Simulation summary

1. Ag3Zn5 in Cmmm: r²SCAN reflectance (450 nm) 75 %, reflectance (550 nm) 76 %, reflectance (633 nm) 78 %, reflectance (650 nm) 78 %
2. Y$_6$TeS$_{12}$ in No. 148: r²SCAN reflectance (450 nm) 25 %, reflectance (550 nm) 19 %, reflectance (633 nm) 18 %, reflectance (650 nm) 19 %
3. CaPdAuGe2 in I-4m2: r²SCAN reflectance (450 nm) 44 %, reflectance (550 nm) 46 %, reflectance (633 nm) 49 %, reflectance (650 nm) 49 %
4. BiSn4Te5 in I4/m: r2SCAN+rVV10 reflectance (450 nm) 73 %, reflectance (550 nm) 74 %, reflectance (633 nm) 78 %, reflectance (650 nm) 77 %
5. Ni$_4$TmP$_2$ in No. 136: r²SCAN reflectance (450 nm) 41 %, reflectance (550 nm) 48 %, reflectance (633 nm) 53 %, reflectance (650 nm) 54 %
6. Sn$_5$Nb$_6$La in No. 166: r²SCAN reflectance (450 nm) 50 %, reflectance (550 nm) 48 %, reflectance (633 nm) 51 %, reflectance (650 nm) 51 %
7. MgRuRhSi in F-43m: r²SCAN reflectance (450 nm) 41 %, reflectance (550 nm) 44 %, reflectance (633 nm) 41 %, reflectance (650 nm) 40 %
8. GaIrLa$_2$ in No. 11: r²SCAN reflectance (450 nm) 44 %, reflectance (550 nm) 44 %, reflectance (633 nm) 47 %, reflectance (650 nm) 50 %
9. ScPdSn2 in P4/mmm: r²SCAN reflectance (450 nm) 58 %, reflectance (550 nm) 59 %, reflectance (633 nm) 59 %, reflectance (650 nm) 59 %
10. Pt$_5$Mg$_2$B in No. 107: r²SCAN reflectance (450 nm) 52 %, reflectance (550 nm) 60 %, reflectance (633 nm) 59 %, reflectance (650 nm) 59 %
11. Zr$_8$Sb in No. 139: r²SCAN reflectance (450 nm) 53 %, reflectance (550 nm) 56 %, reflectance (633 nm) 59 %, reflectance (650 nm) 60 %
12. BiSc$_3$Sb$_2$ in No. 71: r2SCAN+rVV10 reflectance (450 nm) 45 %, reflectance (550 nm) 45 %, reflectance (633 nm) 46 %, reflectance (650 nm) 46 %
13. Zr$_6$N in No. 162: r²SCAN reflectance (450 nm) 55 %, reflectance (550 nm) 58 %, reflectance (633 nm) 58 %, reflectance (650 nm) 58 %
14. Cu$_2$BiBa$_2$S$_5$ in No. 12: r²SCAN reflectance (450 nm) 26 %, reflectance (550 nm) 22 %, reflectance (633 nm) 18 %, reflectance (650 nm) 17 %
15. Ga$_3$Au$_4$MgSr$_2$ in No. 115: r²SCAN reflectance (450 nm) 64 %, reflectance (550 nm) 68 %, reflectance (633 nm) 71 %, reflectance (650 nm) 71 %
16. Ni$_2$Sr$_3$As$_4$ in No. 12: r²SCAN reflectance (450 nm) 40 %, reflectance (550 nm) 44 %, reflectance (633 nm) 46 %, reflectance (650 nm) 46 %